Simulation summary

r²SCAN predicts that a Zn atom (bonded to 3 O; 3.16 Å from the defect) at an O vacancy holding one H (charge -1; as H on metal; the missing O was bonded to 3 In and 1 Zn; nearest metals Zn at 1.5 Å, Zn at 1.7 Å, Zn at 1.8 Å, Zn at 2.4 Å and Zn at 3.2 Å) in InGaZnO4 (amorphous) (remark: such values missed their lab check; a learned potential made the glass; metals trap two of the electrons, and in HSE06 such forms are almost never as stable as charge +1; includes a lasting rearrangement of the glass) has a ⁶⁷Zn C_Q of 50.6 MHz and an EFG tensor asymmetry of 0.10.